1. MnFeNi<sub>2</sub>P<sub>2</sub> (space group Pmn2<sub>1</sub>), biaxially strained by +1% in the (001) plane: PBEsol magnetization M 0.49 Bohr magnetons per atom
2. MgCoGe<sub>2</sub>N<sub>4</sub> (space group Cm): PBE magnetization M 0.28 Bohr magnetons per atom